Simulation summary

| Crystal | Symmetry | Functional | Result |
|---|---|---|---|
| ordered Ba₀.₅Sr₀.₅Mg₂ | #216 | DFT-PBEsol | B_0 25 GPa |
| Na₂YAgI₂Br₄ | #1 | SOGGA | atomic volume 32.1 A^3/atom |